DFT results

* BaCrO3 (Pm-3m), on the lattice of BaMoO3: r²SCAN c44 112.2 GPa, largest local spin magnetic moment μ_spin 2.234 μ_B, ν (Hill average) 0.295
* Pt8Ga2Te (P4/mmm): SevenNet-0 (machine-learned potential) c44 17.11 GPa
* Pb3C2Ge (P3m1): PET-MAD-S 1.6 (machine-learned potential) c44 25.25 GPa
* ordered Ta0.5Nb0.5N (P-3m1): MACE-MPA-0 (machine-learned potential) c44 157.9 GPa, ν (Hill average) 0.280, v_L (polycrystal) 7.068 km s⁻¹, shear sound speed (polycrystalline) 3.910 km s⁻¹, Θ_D (elastic) 586.3 K
* Mg2SnGeO6 (R3): MACE-MPA-0 (machine-learned potential) c44 97.09 GPa
* SnSi2 (P-3m1), on the lattice of GeSi2: GFN1-xTB (tight binding) c44 13.67 GPa
* AlBNSb (P-6m2): PET-MAD-S 1.6+D3(BJ) (machine-learned potential) c44 0.98 GPa, ν (Hill average) 0.312
* CrMoN2 (P3m1): MACE-MPA-0 (machine-learned potential) c44 158.5 GPa, ν (Hill average) 0.297, v_L (polycrystal) 8.682 km s⁻¹, shear sound speed (polycrystalline) 4.663 km s⁻¹, Θ_D (elastic) 737.9 K
* ordered Sn0.1Ge0.7Si0.2 (R3m): PET-MAD-S 1.6 (machine-learned potential) c44 33.27 GPa
* Sc2InGaO6 (P-6m2): SevenNet-0 (machine-learned potential) c44 72.26 GPa, ν (Hill average) 0.334, v_L (polycrystal) 7.015 km s⁻¹, shear sound speed (polycrystalline) 3.502 km s⁻¹, Θ_D (elastic) 505.4 K
* SnSi2Ge3 (P3m1): GFN1-xTB (tight binding) c44 27.28 GPa
* Zr4GaAlC2 (P-6m2): SevenNet-0 (machine-learned potential) c44 46.53 GPa
* Cd3SSeTe (P3m1): PBE+D3 c44 10.41 GPa, ν (Hill average) 0.381, v_L (polycrystal) 3.458 km s⁻¹, shear sound speed (polycrystalline) 1.514 km s⁻¹, Θ_D (elastic) 164.8 K
* matlockite PbFCl: SevenNet-l3i5 (machine-learned potential) c44 13.74 GPa, ν (Hill average) 0.333, v_L (polycrystal) 2.961 km s⁻¹, shear sound speed (polycrystalline) 1.481 km s⁻¹, Θ_D (elastic) 178.9 K
* GaAlNP (P3m1): DFT-LDA (remark: doubtful) c44 55.93 GPa, ν (Hill average) 0.290, empirical-model Hv 8.999 GPa, v_L (polycrystal) 7.112 km s⁻¹, shear sound speed (polycrystalline) 3.869 km s⁻¹, Θ_D (elastic) 523.7 K
* Fe3PdN (Pm-3m): GGA-PBE c44 79.66 GPa, largest local spin magnetic moment μ_spin 2.452 μ_B
* ordered In0.25Ga0.75Se (P3m1): PET-MAD-S 1.6+D3(BJ) (machine-learned potential) c44 9.63 GPa, ν (Hill average) 0.256
* ZrCoP (F-43m): GGA-PBEsol c44 81.58 GPa, ν (Hill average) 0.291, v_L (polycrystal) 6.716 km s⁻¹, shear sound speed (polycrystalline) 3.648 km s⁻¹, Θ_D (elastic) 491.9 K
* Cu8S7Se (P3m1): SevenNet-l3i5 (machine-learned potential) c44 16.14 GPa
* Hg2ZnCd3SSe5 (P3m1): GGA-PBE (remark: doubtful) c44 13.21 GPa, ν (Hill average) 0.367, v_L (polycrystal) 3.254 km s⁻¹, shear sound speed (polycrystalline) 1.492 km s⁻¹, Θ_D (elastic) 164.0 K
* NbIr3 (Pm-3m), on the lattice of ZrIr3: GGA-PBE c44 210.5 GPa, ν (Hill average) 0.217, v_L (polycrystal) 5.287 km s⁻¹, shear sound speed (polycrystalline) 3.180 km s⁻¹, Θ_D (elastic) 417.9 K
* Au (I4/mmm): GGA-PBEsol c44 43.85 GPa
* PdNiAl4 (P4/mmm): PET-OMat-S (machine-learned potential) c44 49.42 GPa
* hexagonal WO3 (P6/mmm): PET-OMAD-S (machine-learned potential) c44 56.90 GPa, ν (Hill average) 0.240, v_L (polycrystal) 7.132 km s⁻¹, shear sound speed (polycrystalline) 4.170 km s⁻¹, Θ_D (elastic) 557.6 K; vs observed: WO3 (phase not stated): Debye temperature 380 K (1 to 55 K, calorimetric, heat capacity)